formula & symmetry & system & method & density of states within about 0.4 eV of the Fermi level [states/eV per atom] \\
\hline
Ag$_{6}$Al$_{5}$ & Cm & - & HSE & 0.276 \\
Cu7Al & Fm-3m & Zn substituting for Al, 1 in 4 & LDA & 0.285 \\